Simulation summary

We ran r²SCAN+rVV10 on antipolar Pbca HfO2 co-doped with 6.25% Sc on the cation sublattice and 3.12% H on the anion sublattice (stress-free, one quasi-random Hf30Sc2O62H2 cell) and found that its mean Sc charge state from Bader partitioning, positive for electron loss is 2.11 e, its mean Hf charge state from Bader partitioning, positive for electron loss is 2.73 e, its mean O charge state from Bader partitioning, positive for electron loss is -1.36 e and its mean H charge state from Bader partitioning, positive for electron loss is -0.66 e.